[r2SCAN meta-GGA] tetragonal BaMg₁₂ (110) surface (I4/mmm, #139), outermost layer half a plane of BaMg₂, subsurface 2 Mg: half the trace of the surface stress tensor (tensile positive) = 0.5 N/m
[r2SCAN meta-GGA] tetragonal AlCrO₆Ta (100) surface (P4₂nm, #102), outermost layer 3 O, subsurface AlCrTa: half the trace of the surface stress tensor (tensile positive) = -1.0 N/m
[r²SCAN+rVV10] monoclinic AsSc₄Te₄ (312̄) surface (C2/m, #12), outermost layer Sc, subsurface Sc₂AsTe₄: half the trace of the surface stress tensor (tensile positive) = 1.1 N/m
[r2SCAN meta-GGA] monoclinic iron sulfarsenide (001) surface (P2₁/c, #14), outermost layer As, subsurface S: half the trace of the surface stress tensor (tensile positive) = -0.3 N/m
[r2SCAN meta-GGA] trigonal Mg₅P₄Sr (0001) surface (P3̄m1, #164), outermost layer half a plane of Mg, subsurface P: half the trace of the surface stress tensor (tensile positive) = -1.8 N/m
[r2SCAN meta-GGA] monoclinic nickel diphosphide (100) surface (C2/c, #15), outermost layer P, subsurface Ni: half the trace of the surface stress tensor (tensile positive) = -0.4 N/m
[r²SCAN+U+rVV10] CdI2-type TiCl2 (P-3m1), (11-21) surface, ending in half a plane of Cl over half a plane of Ti, half a plane of Cl and Cl: half the trace of the surface stress tensor (tensile positive) = 0.0 N/m
[r2SCAN meta-GGA] monoclinic C₂Ta₂V (201̄) surface (C2/m, #12), outermost layer Ta₂C₂, subsurface V: half the trace of the surface stress tensor (tensile positive) = 4.2 N/m